formula & space group & functional & result \\
\hline
Cs3Ag2CaBr9 & P-3m1 & r²SCAN+rVV10 & average volume of cesium atoms by Bader partitioning 38.5 Å3; average volume of silver atoms by Bader partitioning 17.0 Å3; average volume of calcium atoms by Bader partitioning 13.1 Å3; average volume of bromine atoms by Bader partitioning 36.5 Å3 \\
BaScGe & P4/nmm, #129 & r²SCAN+rVV10 & average volume of barium atoms by Bader partitioning 32.7 Å3; average volume of scandium atoms by Bader partitioning 13.7 Å3; average volume of germanium atoms by Bader partitioning 41.3 Å3 \\
Ca$_2$YPt & Amm2, #38 & DFT-r2SCAN & average volume of calcium atoms by Bader partitioning 23.9 Å3; average volume of yttrium atoms by Bader partitioning 38.2 Å3; average volume of platinum atoms by Bader partitioning 43.0 Å3 \\
ordered Hf$_{0.5}$Ti$_{0.5}$Au$_3$ & Pmm2, #25 & DFT-r2SCAN & average volume of hafnium atoms by Bader partitioning 12.6 Å3; average volume of titanium atoms by Bader partitioning 10.2 Å3; average volume of gold atoms by Bader partitioning 19.5 Å3 \\
C$_{14}$H$_{14}$CdCl$_2$N$_2$O & P-1, #2 & r²SCAN+rVV10 & average volume of nitrogen atoms by Bader partitioning 13.8 Å3; average volume of hydrogen atoms by Bader partitioning 6.4 Å3; average volume of cadmium atoms by Bader partitioning 19.3 Å3; average volume of carbon atoms by Bader partitioning 10.1 Å3; average volume of oxygen atoms by Bader partitioning 15.0 Å3; average volume of chlorine atoms by Bader partitioning 33.8 Å3 \\
TiCrRhZn & F-43m, #216 & DFT-r2SCAN & average volume of titanium atoms by Bader partitioning 10.0 Å3; average volume of chromium atoms by Bader partitioning 12.8 Å3; average volume of rhodium atoms by Bader partitioning 20.3 Å3; average volume of zinc atoms by Bader partitioning 13.1 Å3 \\
beta-MnO2 & P42/mnm & r²SCAN+U & average volume of manganese atoms by Bader partitioning 6.5 Å3; average volume of oxygen atoms by Bader partitioning 10.6 Å3 \\
LaCuSnS$_3$ & P2$_1$/m, #11 & DFT-r2SCAN & average volume of lanthanum atoms by Bader partitioning 21.3 Å3; average volume of copper atoms by Bader partitioning 13.1 Å3; average volume of tin atoms by Bader partitioning 22.7 Å3; average volume of sulfur atoms by Bader partitioning 28.1 Å3 \\